DFT results

hybrid DFT (HSE06) gives a (110)-oriented surface of AgPdSr2 [P4/mmm] (5.3 Å film) a work function of 2.26 eV.
DFT (PBEsol) predicts that a thin (010)-oriented layer of RhIrW (about 9 Å thick (on the ordered crystal's own axes), with Ru for the outermost Ir) has a work function of 5.06 eV.
DFT (r2SCAN) gives a thin (010)-oriented layer of Cu2SiS3 (about 11 Å thick (on the ordered crystal's own axes), with Te for the outermost S) a work function of 3.71 eV.
HSEsol predicts that a (100)-oriented surface of RuZr4 [I4/m] (11.7 Å film) has a work function of 3.66 eV.
DFT (PBEsol) predicts that a (11-20)-oriented surface of La5As4Bi [R-3m] (6.5 Å film) has a work function of 3.40 eV.
r2SCAN+SOC predicts that a (100)-oriented surface of PtZr2Si2 [Immm] (7.6 Å film) has a work function of 4.14 eV.
DFT (PBEsol) predicts that a (100)-oriented surface of IrFe7 [I4/mmm] (8.0 Å film) has a work function of 4.98 eV.
HSE12s gives the (110) surface of Y3ZnGa2 [P4/mmm] (9.9 Å film) a work function of 3.64 eV.
DFT (PBEsol) predicts that a (010)-oriented surface of Pd5Pt2Fe2 [C2/m] (3.8 Å film) has a work function of 5.04 eV.
DFT (r2SCAN) gives a (11-20)-oriented surface of AuNiPd2 [R-3m] (8.3 Å film) a work function of 4.71 eV.
hybrid DFT (HSE06) predicts that a (11-20)-oriented surface of AlMo2C [R3m] (9.0 Å film) has a work function of 3.87 eV.
DFT (LDA) gives a 2D sheet of ReWO6 [Amm2] (1 layer) (remark: doubtful) a work function of 6.13 eV.
MS0 gives the (010) surface of Ta2WMo2 [Fmm2] (6.8 Å film) a work function of 4.76 eV.
DFT (r2SCAN) gives a thin (100)-oriented layer of Zn2Ag2La (about 8 Å thick (on the ordered crystal's own axes), with Hg for the outermost Ag) a work function of 3.68 eV.
DFT (LDA) gives a 2D sheet of Zr3S2Se3Te [Cm] (2 layers) a work function of 5.44 eV.
r2SCAN+SOC gives a (100)-oriented surface of In7Pd2Ca [I4/mmm] (9.2 Å film) a work function of 4.09 eV.
hybrid DFT (HSE06) predicts that a (100)-oriented surface of BiSnIn [I4mm] (5.4 Å film) (remark: doubtful) has a work function of 3.82 eV.
DFT (PBEsol) gives a thin (100)-oriented layer of Ni8Pt2Fe (about 12 Å thick (on the ordered crystal's own axes), with Pd for the outermost Pt) a work function of 4.66 eV.
MS1 gives a (110)-oriented surface of ordered Ba0.5Sr0.5Al [Cmcm] (8.8 Å film) a work function of 2.65 eV.
r2SCAN+rVV10 predicts that a (11-20)-oriented surface of Ni2Pt2CoSi4 [P3m1] (3.9 Å film) has a work function of 4.84 eV.
HSE12 predicts that a (311)-oriented surface of fluorite-type In2Pt (5.8 Å film) has a work function of 4.33 eV.
vdW-DF-C09 gives a (0001)-oriented surface of triiron silicide [P6_3/mmc] (6.1 Å film) a work function of 4.94 eV.
hybrid DFT (HSE06) gives a (11-20)-oriented surface of BiRu2O6 [P-31m] (5.2 Å film) a work function of 5.85 eV.
DFT (PBEsol) gives the (110) surface of BaCu4P2 [C2/m] (3.8 Å film) a work function of 4.00 eV.
DFT (PBEsol) gives a thin (100)-oriented layer of Al2Au2Sr (about 9 Å thick (on the ordered crystal's own axes), with In for the outermost Al) a work function of 3.96 eV.
DFT (LDA) predicts that a (100)-oriented surface of Pd3Ti [I4/mmm] (5.8 Å film) has a work function of 4.62 eV.
DFT (PBEsol) predicts that a (100)-oriented surface of PtRh2V [Ama2] (8.6 Å film) has a work function of 5.33 eV.
MS-PBEl gives the (11-20) surface of InGeTe2 [R-3m] (8.5 Å film) a work function of 4.38 eV.
DFT (PBEsol) predicts that the (110) surface of TiPt [P4/mmm] (13.8 Å film) has a work function of 4.38 eV.
DFT (r2SCAN) gives the (010) surface of TaNb2Mo3 [Amm2] (6.4 Å film) a work function of 3.74 eV.
DFT (PBEsol) predicts that a (100)-oriented surface of Ag5Pd [Cmmm] (4.0 Å film) has a work function of 4.68 eV.
DFT (r2SCAN) predicts that the (110) surface of D03 Ta3W [Fm-3m] (4.6 Å film) has a work function of 4.62 eV.